Calculated properties

Q: What does r2SCAN+rVV10 give for NaPmMgBr6 (P-31c, No. 163)?
A: The nearest neighbours (Mg–Br) is 2.68 Å, the nearest neighbours (Pm–Br) is 2.87 Å and the nearest neighbours (Na–Br) is 2.96 Å.

Q: What does r²SCAN give for La8Ge5Sb (I-4, No. 82)?
A: The nearest neighbours (La–Ge) is 3.07 Å and the nearest neighbours (La–Sb) is 3.21 Å.

Q: What does r²SCAN give for La3RuPt2 (P4/mmm, No. 123)?
A: The nearest neighbours (La–Ru) is 3.10 Å and the nearest neighbours (La–Pt) is 3.13 Å.

Task: estimate the r2SCAN+rVV10 result for NaCeSe4 (P4/nbm, No. 125).
Answer: nearest neighbours (Se–Se) 2.40 Å, nearest neighbours (Ce–Se) 3.06 Å and nearest neighbours (Na–Se) 3.14 Å

Q: What does r²SCAN give for ErZnAsO (P4/nmm)?
A: The nearest neighbours (Er–O) is 2.22 Å and the nearest neighbours (Zn–As) is 2.53 Å.

Q: What does r2SCAN+rVV10 give for TiV2Te6 (P-1, No. 2)?
A: The nearest neighbours (V–Te) is 2.64 Å and the nearest neighbours (Ti–Te) is 2.73 Å.

Task: estimate the r²SCAN result for LaRh3P (I4mm).
Answer: nearest neighbours (Rh–P) 2.24 Å and nearest neighbours (La–Rh) 2.98 Å

Task: estimate the r2SCAN+rVV10 result for KNiPS4 (P42/mnm, No. 136).
Answer: nearest neighbours (P–S) 2.04 Å, nearest neighbours (Ni–S) 2.19 Å and nearest neighbours (K–S) 3.27 Å